We ran harmonic transition-state theory on optB88-vdW//rev-vdW-DF2 on splitting of surface-bound AlH<sub>2</sub>(acac) into AlH<sub>2</sub>* and acac* at Ir(111) (acac: acetylacetonate) (remark: the same calculation in rev-vdW-DF2 missed its lab check on barriers; a bond is so stretched that an adsorbate may be little more than its pieces; the barrier may be far too high, as the path may not begin at the reactant's lowest pose) and found that its base-10 logarithm of the forward reaction rate constant in s⁻¹ at 200 °C is -14.6, its base-10 logarithm of the forward reaction rate constant in s⁻¹ at 300 °C is -10.1, its base-10 logarithm of the forward reaction rate constant in s⁻¹ at 400 °C is -6.9 and its common logarithm of the rate constant of the back reaction in s⁻¹ per site, at 300 °C and unit coverages is 4.6.